Calculated properties

We ran RPBE ΔSCF on r2SCAN+rVV10 geometries on a surface Ru atom (bonded to 9 Ru, and to S of the adsorbate; 1.2 Å below the adsorbate-free surface's top heavy atom) beside intact adsorbed MeSH on Ru(0001)-p(2×2)-O (θ = 1/4, hcp sites) (coverage 0.99 per nm²) (remark: its lab check passed, but had no case like this) and found that its core-level Ru 3d5/2 binding energy (from the Fermi level, calibrated to one measured line) is 279.68 eV and its core-level Ru 3d5/2 binding-energy shift (relative to the substrate's own line) is -0.31 eV.